First-principles data

LAK gives HfMgNi4 in F-43m (-2.4% biaxial strain in the (001) plane) a calculated energy band gap of 0.00 eV.

r2SCAN gives Cs2H6NiPd in P-3m1 an elastic stiffness constant C13 of 6.99 GPa, an elastic stiffness constant C33 of 136.9 GPa, an elastic stiffness constant C44 of 4.97 GPa, a VRH Poisson's ratio of 0.306, a longitudinal sound velocity vl (polycrystalline) of 3.102 km s⁻¹ and a polycrystalline transverse sound velocity of 1.642 km s⁻¹.

r2SCAN predicts that Ti3Rh2Cu2Al in Pmm2 (+2.4% biaxial strain in the (001) plane) has a lattice constant a of 4.447 Å, a lattice constant b of 4.517 Å, a c lattice constant of 5.881 Å, a volumetric mass density of 7.078 g/cc, a ⟨dNN⟩ of 2.515 Å and a minimum distance from Ti to its nearest neighbors of 2.473 Å.

AM05 predicts that GeO3Ti in P4mm (at 8 GPa) has a harmonic average of the effective mass of holes over crystal directions of 0.538 m0.